Computed values

HSE06 on r²SCAN geometries run on amorphous InGaZnO₄ with a low mass density of 5.24 g cm⁻³, O atom (bonded to 1 In and 2 Zn; 3.92 Å from the defect) at interstitial H (charge +1; as a hydroxyl; nearest metals In at 2.6 Å, In at 2.7 Å, In at 2.7 Å, Zn at 2.7 Å and Zn at 3.6 Å) (remark: such values missed their lab check; a learned potential made the glass) finished: nuclear quadrupole coupling constant C_Q of ¹⁷O = -4.99 MHz